First-principles data

Hf6NiTe8 (space group R-3, No. 148) by r2SCAN → density 7.32 g/cm³, energy above competing phases 114 meV/atom, cohesive energy 4.83 eV/atom
GaPdTb (space group Pnma, No. 62) by r2SCAN → density 9.47 g/cm³, energy above competing phases -37 meV/atom, states at Fermi level 0.54 per eV per atom
C12Ge8Hf3Nb9Ti4 (space group R3m, No. 160) by r2SCAN → density 7.78 g/cm³, energy above competing phases 67 meV/atom, cohesive energy 6.71 eV/atom, states at Fermi level 0.37 per eV per atom
O40Ru12Sr7 (space group P-1, No. 2) by r2SCAN → density 4.94 g/cm³, energy above competing phases 22 meV/atom
NbSiW (space group P-62m, No. 189) by r2SCAN → density 10.97 g/cm³, energy above competing phases -6 meV/atom, cohesive energy 6.83 eV/atom, states at Fermi level 0.31 per eV per atom
Rb2AgVTe2Se2 (space group Fdd2) by r²SCAN+rVV10 → density 4.60 g/cm³, energy above competing phases 73 meV/atom, cohesive energy 3.36 eV/atom
Sc2HfC2 (space group P-3m1) by r2SCAN → density 6.20 g/cm³, energy above competing phases -16 meV/atom, cohesive energy 6.73 eV/atom, states at Fermi level 0.25 per eV per atom
FeMg2N6Ti3 (space group C2/m, No. 12) by r2SCAN → density 4.76 g/cm³, energy above competing phases 26 meV/atom, cohesive energy 5.61 eV/atom, states at Fermi level 0.18 per eV per atom
BiHf3N2 (space group P63/mmc) by r2SCAN → density 13.77 g/cm³, energy above competing phases 204 meV/atom, cohesive energy 6.32 eV/atom, states at Fermi level 0.28 per eV per atom
CuNa3Nb2O12Sb2 (space group P-1, No. 2) by r2SCAN → density 4.71 g/cm³, energy above competing phases 27 meV/atom, cohesive energy 5.06 eV/atom
copper(I) tetracyanoborate (CuBC4N4) (space group P-43m, No. 215) by r²SCAN+rVV10 → density 1.91 g/cm³, energy above competing phases 516 meV/atom, cohesive energy 5.82 eV/atom [experiment: density 1.94 g/cm³ (experimental density, not X-ray)]
Al8DyLi4 (space group I4/mmm, No. 139) by r2SCAN → density 3.16 g/cm³, energy above competing phases 64 meV/atom, states at Fermi level 0.29 per eV per atom
TiSiAs (space group P4/nmm) by PBEsol → density 5.44 g/cm³, energy above competing phases -22 meV/atom, states at Fermi level 0.37 per eV per atom
NiPd2GaSi2 (space group Pnma) by r2SCAN → density 7.80 g/cm³, cohesive energy 4.67 eV/atom, states at Fermi level 0.219 per eV per atom
MgRbSb (space group P63/mmc, No. 194) by r2SCAN → density 3.40 g/cm³, energy above competing phases 117 meV/atom, cohesive energy 2.29 eV/atom
Al4MoRe7 (space group Cm, No. 8) by r2SCAN → density 14.55 g/cm³, energy above competing phases 12 meV/atom, cohesive energy 6.36 eV/atom, states at Fermi level 0.44 per eV per atom